First-principles data

## a free-standing (-111) film of 5 cation layers cut from monoclinic (P21/c) ZrO2, with 3 HCl taken up on each face per 44 Å² cell
r2SCAN+rVV10 results
remark: not checked against measurements
surface stress along the cell's 6.76 Å edge (positive if tensile): -2.63 N/m
surface stress perpendicular to the cell's 6.76 Å edge (positive if tensile): -2.67 N/m
magnitude of the shear surface stress along the cell's 6.76 Å edge: 0.43 N/m